Simulation summary

| Formula | Symmetry | Method | Remark | Mixing energy relative to AlSb and InSb in the F-43m structure [meV/atom] |
|---|---|---|---|---|
| Al3InSb4 | P-43m | LDA | doubtful: it includes the strain energy of another functional's geometry | 4.221 |